an O vacancy with 2 N in place of 2 O beside it near the interface of amorphous Al2O3 on amorphous SiO2, 0.6 Å into the amorphous Al2O3 from interface 1
functional: r²SCAN
remark: one site in one model; a metastable level in HSE06; the glass itself may hold the carrier; involves a charge at which two N have bonded as N2 or its anion; the defect moves or rebonds away from this site; a nearby site is lower; a lower state of another sort isn't counted; includes a wider rearrangement of the stack; an unsure charge correction; the same calculation in HSE06 missed its lab check
defect level (+3/+2) above EV of a-Al2O3: 0.81 eV